* Cd₂S₂SeZn in P3m1: Stillinger-Weber (force field) elastic tensor component C44 35.43 GPa, Poisson's ratio (Hill) 0.262, longitudinal wave velocity of the polycrystalline aggregate 4.838 km/s, transverse wave speed cT in a polycrystalline solid 2.749 km/s, θD from elastic constants 315.4 K
* HfN₃Ta₂ in P3̄m1: MACE-MPA-0 (machine-learned potential) elastic tensor component C44 102.6 GPa, Poisson's ratio (Hill) 0.402, longitudinal wave velocity of the polycrystalline aggregate 5.189 km/s, transverse wave speed cT in a polycrystalline solid 2.097 km/s, θD from elastic constants 316.4 K
* CdTe₃Zn₂ in P3m1: Stillinger-Weber (force field) elastic tensor component C44 16.99 GPa, Poisson's ratio (Hill) 0.318, longitudinal wave velocity of the polycrystalline aggregate 3.664 km/s, transverse wave speed cT in a polycrystalline solid 1.892 km/s, θD from elastic constants 202.7 K
* Cd₅S₂Se₂Te in I4̄m2: Stillinger-Weber (force field) elastic tensor component C44 35.45 GPa
* InS in Fm-3m: DFT (PBE) elastic tensor component C44 18.26 GPa
* half-Heusler MgAuSn in F-43m: DFT (PBEsol) elastic tensor component C44 35.13 GPa, Poisson's ratio (Hill) 0.318, longitudinal wave velocity of the polycrystalline aggregate 3.725 km/s, transverse wave speed cT in a polycrystalline solid 1.923 km/s, θD from elastic constants 227.3 K
* Ga2PSb in P-4m2, on the lattice of Ga2AsSb: DFT (PBEsol) elastic tensor component C44 43.74 GPa, Poisson's ratio (Hill) 0.198, longitudinal wave velocity of the polycrystalline aggregate 4.497 km/s, transverse wave speed cT in a polycrystalline solid 2.760 km/s, θD from elastic constants 307.8 K
* Al₄C₂Si in R3m: PET-MAD-S 1.6 (machine-learned potential) (remark: doubtful: it relaxed to a cell whose proportions differ from the given one's by over 8%) elastic tensor component C44 17.59 GPa, Poisson's ratio (Hill) 0.351, longitudinal wave velocity of the polycrystalline aggregate 7.307 km/s, transverse wave speed cT in a polycrystalline solid 3.501 km/s, θD from elastic constants 489.9 K
* MnNiC2O6 in R-3: PET-OMat-S (machine-learned potential) elastic tensor component C44 43.67 GPa, Poisson's ratio (Hill) 0.292, longitudinal wave velocity of the polycrystalline aggregate 6.822 km/s, transverse wave speed cT in a polycrystalline solid 3.699 km/s, θD from elastic constants 569.7 K
* face-centered cubic thorium, initialized in the I4/mmm phase: r2SCAN meta-GGA elastic tensor component C44 61.68 GPa, Poisson's ratio (Hill) 0.193, longitudinal wave velocity of the polycrystalline aggregate 3.018 km/s, transverse wave speed cT in a polycrystalline solid 1.862 km/s, θD from elastic constants 192.6 K; vs experiment: C44 45.5 GPa (single crystal, 298 K), Poisson's ratio 0.27 (fcc (α-Th), 298 K, annealed), longitudinal speed of sound 2.94 km/s (293 K), transverse speed of sound 1630 m/s (fcc), Debye temperature 163 K (0 K, from elastic constants)
* O₄TaTi in P4̄2₁m: MACE-MPA-0 (machine-learned potential) elastic tensor component C44 77.54 GPa, Poisson's ratio (Hill) 0.325, longitudinal wave velocity of the polycrystalline aggregate 6.481 km/s, transverse wave speed cT in a polycrystalline solid 3.301 km/s, θD from elastic constants 488.1 K
* C₂MoTa₂Ti in P3m1: PET-OMAD-S (machine-learned potential) elastic tensor component C44 53.77 GPa, Poisson's ratio (Hill) 0.322, longitudinal wave velocity of the polycrystalline aggregate 5.431 km/s, transverse wave speed cT in a polycrystalline solid 2.784 km/s, θD from elastic constants 394.8 K
* MnCuTe2 in P-3m1: PET-OMat-S (machine-learned potential) elastic tensor component C44 11.52 GPa, Poisson's ratio (Hill) 0.402, longitudinal wave velocity of the polycrystalline aggregate 3.203 km/s, transverse wave speed cT in a polycrystalline solid 1.296 km/s, θD from elastic constants 156.2 K
* AlIn₅N₆ in P3m1: DFT (PBEsol) elastic tensor component C44 50.63 GPa, Poisson's ratio (Hill) 0.322, Vickers hardness HV from an empirical formula 8.736 GPa, longitudinal wave velocity of the polycrystalline aggregate 5.831 km/s, transverse wave speed cT in a polycrystalline solid 2.988 km/s, θD from elastic constants 407.4 K
* CdHgTe₂ in P3m1: PET-OMat-S (machine-learned potential) elastic tensor component C44 11.13 GPa, Poisson's ratio (Hill) 0.317, longitudinal wave velocity of the polycrystalline aggregate 2.757 km/s, transverse wave speed cT in a polycrystalline solid 1.427 km/s, θD from elastic constants 143.1 K
* Au₂CdGePt₂ in P6̄m2: MACE-MPA-0 (machine-learned potential) elastic tensor component C44 4.10 GPa, Poisson's ratio (Hill) 0.462
* LaMnZn₂ in P4/mmm: PET-OMat-S (machine-learned potential) elastic tensor component C44 39.09 GPa, Poisson's ratio (Hill) 0.296
* O₈SiSnZn₄ in I4̄: SevenNet-l3i5+D3(BJ) (machine-learned potential) elastic tensor component C44 42.72 GPa, Poisson's ratio (Hill) 0.372, longitudinal wave velocity of the polycrystalline aggregate 5.444 km/s, transverse wave speed cT in a polycrystalline solid 2.455 km/s, θD from elastic constants 353.9 K
* SrScB4C4 in P4/m: PET-OMAD-S (machine-learned potential) elastic tensor component C44 57.07 GPa, Poisson's ratio (Hill) 0.234, longitudinal wave velocity of the polycrystalline aggregate 8.953 km/s, transverse wave speed cT in a polycrystalline solid 5.278 km/s, θD from elastic constants 805.4 K
* CdHg₂Mg₂Se₅ in I4̄m2: MACE-MPA-0 (machine-learned potential) elastic tensor component C44 21.61 GPa, Poisson's ratio (Hill) 0.340, longitudinal wave velocity of the polycrystalline aggregate 3.316 km/s, transverse wave speed cT in a polycrystalline solid 1.632 km/s, θD from elastic constants 176.8 K
* Mn5Sn3 in P63/mcm: PET-OMat-S (machine-learned potential) elastic tensor component C44 22.80 GPa, Poisson's ratio (Hill) 0.290, longitudinal wave velocity of the polycrystalline aggregate 3.636 km/s, transverse wave speed cT in a polycrystalline solid 1.978 km/s, θD from elastic constants 254.6 K
* Ag₆InSn in P4/mmm: PET-OMat-S (machine-learned potential) elastic tensor component C44 23.39 GPa
* Co₂PtSi₆ in P3̄m1: MACE-MPA-0 (machine-learned potential) elastic tensor component C44 47.87 GPa
* AuIn₃ in P4/mmm: MACE-MPA-0 (machine-learned potential) (remark: doubtful: it relaxed to a cell whose proportions differ from the given one's by over 8%) elastic tensor component C44 3.75 GPa, Poisson's ratio (Hill) 0.443, longitudinal wave velocity of the polycrystalline aggregate 2.244 km/s, transverse wave speed cT in a polycrystalline solid 0.717 km/s, θD from elastic constants 83.57 K